compound  space group  system  theory  remark  E − E(Immm ordering) [meV/atom]
Sn3SiO8  Pmm2  -  optB86b-vdW  doubtful: it includes the strain energy of another functional's geometry  22.09
GeSi3O8  Pmm2  -  DFT (PBEsol)  -  3.219
Na3F2Cl  C2/m  -  DFT (PBE)  doubtful: it includes the strain energy of another functional's geometry  -5.995
SiGe3O8  Cmmm  -  DFT (PBE)  -  -2.421
Mg2ZnO3  C2/m  -  PBE+D3  doubtful: it includes the strain energy of another functional's geometry  1.081
Hf3SiO8  Immm  Imm2 order  DFT (PBE)  doubtful: it includes the strain energy of another functional's geometry  0.006